Calculated properties

a free-standing (100) film of 8 cation layers cut from tetragonal (P42/nmc) HfO2, indexed on a 3.6 × 3.6 × 5.2 Å cell, with 4 H2O taken up on each face per 37 Å² cell by PBEsol on r2SCAN+rVV10 geometries (remark: the same calculation in r2SCAN+rVV10 missed its lab check; it may have no barrier to the lower form; only metastable) → surface energy σ (mean of both faces, relative to the crystal and free H2O at 0 K) -0.60 J m-2
substrate-free alpha-Al$_2$O$_3$ film (R$\bar{3}$c corundum) with (10$\bar{1}$0) orientation and 12 layers of cations, indexed with a = 4.8 Å, b = 4.8 Å, c = 13.0 Å, coverage of 3 NH$_3$ per 62 Å² on each surface by r2SCAN on r2SCAN+rVV10 geometries (remark: not checked against measurements) → surface energy σ (mean of both faces, relative to the crystal and free NH3 at 0 K) 1.20 J m-2, total energy referenced to the bulk alpha phase (corundum structure, R$\bar{3}$c) and isolated NH$_3$ molecules (T = 0 K) 192.3 meV per cation, E$_{ads}$ per NH$_3$ on the clean slab (negative if exothermic) -1.536 eV
a free-standing (001) film of 6 cation layers cut from monoclinic (P21/c) ZrO2, with 3 H2O taken up on each face per 27 Å² cell by r2SCAN+rVV10 (remark: this method missed its lab check) → surface energy σ (mean of both faces, relative to the crystal and free H2O at 0 K) -0.52 J m-2, E$_{ads}$ per H$_2$O on the clean slab (negative if exothermic) -1.312 eV
a free-standing (100) film of 6 cation layers cut from β (C2/m) Ga2O3, indexed on a 12.2 × 3.0 × 5.8 Å cell, 2×1 cell, with 2 NH3 taken up on each face per 35 Å² cell by r2SCAN+rVV10 (remark: not checked against measurements) → surface energy σ (mean of both faces, relative to the crystal and free NH3 at 0 K) 0.21 J m-2, energy relative to the bulk β (C2/m) phase and free NH3 at 0 K 39.1 meV per cation, E$_{ads}$ per NH$_3$ on the clean slab (negative if exothermic) -0.746 eV
free-standing (010) slab of monoclinic (P21/c) Hf$_{0.5}$Zr$_{0.5}$O$_2$ with 6 cation layers, alternately stacked Hf and Zr planes, 2 F replacing one O at a coverage of 2 substitution(s) per 27 Å² cell on each face by r2SCAN+rVV10 (remark: not checked against measurements) → surface energy σ (mean of both faces, relative to the crystal and free HF and H2O at 0 K) -1.07 J m-2, E$_{form}$ referenced to monoclinic P21/c bulk and free molecular HF and H$_2$O at 0 K -295.3 meV per cation, oxygen-to-fluorine substitution energy of the bare film per O replaced by 2 F (reactant HF, byproduct H$_2$O, negative if favorable) -2.285 eV, size of the vacuum-level shift from one face to the other 0.01 eV, ionization potential change ΔI compared with the bare slab (bulk valence band top to vacuum level, both faces averaged) 0.90 eV
hexagonal TaSi$_2$ (tantalum disilicide) (P6$_4$22), (10$\bar{1}$0) surface plane, outer planes as cut: Si2/Si/Ta2/Si at depths of 0.0/0.7/1.4/2.2 Å by optB88-vdW//rev-vdW-DF2 (remark: not checked against measurements) → surface energy σ (at mid-range chemical potentials) 2.03 J m-2
a free-standing (11-20) film of 10 cation layers cut from wurtzite (P63mc) GaN, bare by r2SCAN+rVV10 (remark: not checked against measurements) → surface energy σ (mean of both faces) 2.19 J m-2, ΔE vs. bulk WZ (P63mc) 391.5 meV per cation, size of the vacuum-level shift from one face to the other 0.00 eV
MoSi2 (I4/mmm), (001) surface, outer planes as cut: Si/Si/Mo/Si at depths of 0.0/1.3/2.6/3.9 Å, axes: 3.2 × 3.2 × 7.9 Å by RPBE//rev-vdW-DF2 (remark: not checked against measurements) → surface energy σ (at mid-range chemical potentials) 2.74 J m-2
tetragonal ZrAl$_3$ (zirconium trialuminide) (I4/mmm), (112) surface plane, outer planes as cut: AlZr/Al2/AlZr/Al2 at depths of 0.0/0.7/1.4/2.1 Å, axes: 4.0 × 4.0 × 17.3 Å by rev-vdW-DF2 (remark: not checked against measurements) → surface energy σ (at mid-range chemical potentials) 1.96 J m-2, surface energy σ (Al-poor limit) 1.91 J m-2, surface energy σ (Al-rich limit) 2.02 J m-2
VSi2 (P6222), (10-10) surface, outer planes as cut: V/Si2/Si/V2 at depths of 0.0/0.6/1.3/2.0 Å by optB88-vdW//rev-vdW-DF2 (remark: not checked against measurements) → surface energy σ (at mid-range chemical potentials) 2.47 J m-2
a free-standing (110) film of 4 cation layers cut from rutile (P42/mnm) TiO2, 2×1 cell, with 2 NH3 taken up on each face per 38 Å² cell by PBEsol on r2SCAN+rVV10 geometries (remark: not checked against measurements) → surface energy σ (mean of both faces, relative to the crystal and free NH3 at 0 K) -0.08 J m-2, E$_{ads}$ per NH$_3$ on the clean slab (negative if exothermic) -0.720 eV